the reaction SiH2OC(CH3)(CHC(CH3)(O))* → SiHOC(CH3)(CHC(CH3)(O))* + H* on Mo(110) was studied in RPBE//rev-vdW-DF2, where its energy barrier for the surface reaction from the adsorbed initial state equals 0.17 eV.
the reaction CH3C(CH3)CHC(CH3)CH3* → Hdmpd* + H* on Ru(0001) (Hdmpd: 2,4-dimethyl-1,3-pentadiene) was studied in optB88-vdW//rev-vdW-DF2 (remark: the same calculation in rev-vdW-DF2 missed its lab check), where its energy barrier for the surface reaction from the adsorbed initial state equals 0.50 eV.